With DD-RSH-CAM, we obtain for an Er_Al center in wurtzite AlN a nearest-neighbour Er–N distance, charge state +1 of 2.13 angstrom, an Er off-site displacement, q = +1 of 0.15 angstrom, a nearest-neighbour Er–N distance, charge state 0 of 2.15 angstrom and an Er off-site displacement, q = 0 of 0.06 angstrom.

With DD-RSH-CAM, we obtain for an Er_Ga center in wurtzite GaN a nearest-neighbour Er–N distance, charge state 0 of 2.14 angstrom and an Er off-site displacement, q = 0 of 0.03 angstrom.